CuGa₅Se₈ (P4̄2m) / DFT-r2SCAN / theoretical density 5.18 g/cm3 / formation energy with respect to competing phases 2 meV atom⁻¹ / atomization energy per atom 3.40 eV/atom
Th₃NiSi₂ (Pnma) / DFT-r2SCAN / volume per atom 23.5 Å³ per atom
Gd₂Os (I4/mmm) / DFT-r2SCAN / highest magnetic moment on any atom 7.11 Bohr magnetons / saturation magnetisation μ_0M_s 0.00 T / absolute value of the spin polarization at E_F 0.00 % / magnetic energy difference ΔE = E_other − E_FM (lowest-energy other order) -16 meV per magnetic atom
Nb₆RuPd (Pm3̄), (100) surface / DFT-r2SCAN / surface energy 2.59 J/m²
ErCoSi (Pnma), (201) surface / DFT-r2SCAN / surface energy 1.66 J/m²
CuAuTe4 (P2/c), (011) surface / r2SCAN+rVV10 / surface energy 0.47 J/m²
Fe₂Co₅ (C2/m), Zr at infinite dilution / DFT-r2SCAN / ΔH_sol(Zr) 0.58 eV / E_sol(Zr) at the solubility limit 1.52 eV / Zr-induced volume change per dopant atom 10.4 Å^3
CsCo₃O₆ (Cmcm) / DFT-r2SCAN / B_0 73 GPa
Mg₂Ga₂SeS₄ (P3̄m1) / DD-RSH-CAM with spin-orbit coupling / calculated band gap 1.73 eV
Mg₂Cd₂TeSe₃ (C2), (301̄) surface / r2SCAN+rVV10 / surface energy 0.52 J/m²
LaIr (Cmcm), (010) surface / DFT-r2SCAN / work function φ 2.70 eV
Ni₅(PO₄)₄ (P1̄), (010) surface, slab: large / DFT-r2SCAN / DFT-r2SCAN H₂O adsorption energy -1.40 eV
Cd₅Se₄S (P3m1), P incorporated on the S sublattice (P_S) / r2SCAN+rVV10, against HSE06's band edges / position of the defect's donor level below E_CBM 1.51 eV / acceptor energy level E_A measured from the top of the valence band 0.43 eV / energy separation between the deepest defect level and the nearest band edge 0.43 eV / defect PL peak position 0.91 eV / classical capture barrier 0.91 eV
LiRuP (P4/nmm) / DFT-r2SCAN / shear modulus 49 GPa / modulus of elasticity in tension 124 GPa
CdNi₇C₃₂O₃₂ (R3) / r2SCAN+rVV10 / volume per atom 16.5 Å³ per atom
CdZn₄O₅ (Cc), (512̄) surface / DFT-r2SCAN / surface energy 1.06 J/m²
NiHfF₆ (Fm3̄m) / DFT-HSE06 / volume per atom 16.1 Å³ per atom
ferroelectric orthorhombic HfO₂ / r2SCAN+rVV10 / net magnetization 0.00 μB per atom
CoMn(PO₄)₂ (P2₁/m) / r2SCAN+U / net magnetization 0.00 μB per atom
BaTm₂Te₄ (Pnma) / DD-r2SCANH (remark: 4f levels left out) / calculated band gap 1.73 eV
Sr₂O(CN₂) (R3̄m) / r2SCAN+rVV10 / ΔH_f -1.66 eV/atom
ScPd2Sn2 (Pmmn) / RPBE (remark: +0.25 eV and +0.10 eV on other faces) / ΔE_O* − ΔE_OH* from RPBE -0.33 eV
HoRh3As2 (C2/m) / DFT-r2SCAN / B_0 173 GPa
tetragonal DyNbO₄, (101) surface / DFT-r2SCAN / surface energy 1.26 J/m²